First-principles data

compound & space group & case & theory & remark & result \\
\hline
CaCuF$_4$ & I4/mcm, no. 140 & - & r²SCAN & - & E$_{form}$ -3.06 eV/atom \\
BaSr(O2)2 & C2/m & - & HSE & - & computed band gap 4.71 eV \\
Ho5GaS4 & I4/m & (310) surface & learned potential, on a structure that it relaxed and DFT didn't & - & nitrogen adsorption energy predicted by a machine-learning interatomic potential on a structure optimised by the potential rather than by DFT -0.49 eV \\
Cs$_2$ZnF$_4$ & I4/mmm, no. 139 & - & r2SCAN+rVV10 & - & ρ 5.27 g/cm^3; energy relative to competing phases -8 meV/atom; cohesion energy 3.87 eV/atom \\
PrPaO$_4$ & I4$_1$/amd, no. 141 & (112) surface plane & r²SCAN & - & surface energy per unit area 0.82 J m-2 \\
Ca$_2$Pd$_3$ & Immm, no. 71 & (100) surface plane & RPBE & - & adsorption energy of OH calculated with the RPBE functional -1.32 eV \\
HoGaO$_3$ & Pnma, no. 62 & - & GGA-PBEsol & - & E$_{form}$ -2.83 eV/atom \\
YZnSn & P6$_3$/mmc, no. 194 & (10$\bar{1}$4) surface plane & r²SCAN & on (10−14), next to Y and Zn & r2SCAN dissociative adsorption energy of CH$_4$ (adjacent fragments) -0.73 eV \\
TaNbSe & P4/nmm & - & vdW-DF-cx & - & ρ 10.65 g/cm^3; energy relative to competing phases -6 meV/atom; total density of states (TDOS) at E$_F$ 0.54 per eV per atom \\
Al$_{72}$SbO$_{72}$N$_{23}$ & P3m1, no. 156 & - & r²SCAN & - & magnetization M 0.00 μB/atom \\
ordered GeTe$_{0.25}$Se$_{0.75}$ & P3m1, no. 156 & - & r2SCAN+rVV10 & - & magnetization M 0.00 μB/atom \\
Ti$_3$ZnC$_2$ MAX phase & - & - & r²SCAN & - & ρ 5.14 g/cm^3; energy relative to competing phases 31 meV/atom; cohesion energy 5.90 eV/atom; total density of states (TDOS) at E$_F$ 0.33 per eV per atom \\
Ba$_4$Zr$_3$O$_{10}$ & I4/mmm, no. 139 & - & HSE & - & volume per atom 15.6 Å^3/atom \\
KIn$_2$Ga$_2$ & I4/mmm, no. 139 & - & r2SCAN+rVV10 & - & incompressibility 41 GPa \\
MgZrO3 & R-3 & - & HSE & - & computed direct band gap 6.34 eV; ρ 4.70 g/cm^3; energy relative to competing phases 65 meV/atom \\
ZnInAsSe & R3m & (11-20) surface & the study of adsorption in HSE06+D4 (starting from r2SCAN's structures) & - & adsorption energy of hydrogen from HSE06 with the D4 dispersion correction 0.54 eV \\